Computed values

crystal & space group & case & theory & remark & result \\
\hline
V$_2$Pd$_8$As & P$\bar{1}$ & - & HSE06 & - & density of states within about 0.4 eV of the Fermi level 0.383 states/eV per atom \\
NiAlGe & F$\bar{4}$3m & Pd on the Ni site, 1/8 substitution & r2SCAN & - & lattice constant a 5.630 Å; mean distance from the doped site to its 8 nearest neighbours 2.535 Å; change in volume per atom 2.118 % \\
Mo$_2$Se$_3$Te & C2/m & - & rVV10 & - & bulk modulus 46 GPa \\
Al$_3$As$_2$Sb & Pmn2$_1$ & - & r2SCAN & - & formation energy -0.49 eV/atom \\
YHf$_5$N$_6$ & C2/m & neutral vacancy on the N sublattice (site 1 of 2), relative to the pure elements, supercell of 36 atoms & PBEsol & doubtful & formation energy 3.47 eV \\
FeNi$_5$ & Pmmm & - & PBEsol & - & density of states within about 0.2 eV of the Fermi level 1.152 states/eV per atom; spin polarisation near the Fermi level -70.50 %; shear modulus (Hill average) 105.8 GPa; Young's modulus (Hill average) 274.1 GPa; largest spin moment on one atom 2.641 μB; Poisson's ratio (Hill average) 0.295 \\
TaNi6Cu5 & P2/m & (001) surface, 12.2 Å film & HSEsol & - & density of states within about 0.2 eV of the Fermi level 0.333 states/eV per atom \\
HfTi11N16 & Pm & - & r2SCAN & - & volume 10.1 Å³/atom \\
Co4NiAl3 & Cmmm & - & SevenNet-0 (machine-learned potential) & - & formation energy -0.43 eV/atom \\
Pd$_3$AuSn$_6$ & R$\bar{3}$m & - & PBEsol & without LO-TO splitting & highest zone-center phonon 178 cm-1 \\
Hf$_4$Te$_5$S$_3$ & Cm & - & rVV10 & - & volume 28.7 Å³/atom \\
Pt$_2$BiSe$_3$ & R$\bar{3}$m & neutral vacancy on the Pt sublattice (6-fold site), calculated in a cell of 48 atoms & r2SCAN & - & density of states within about 0.4 eV of the Fermi level 0.348 states/eV per atom \\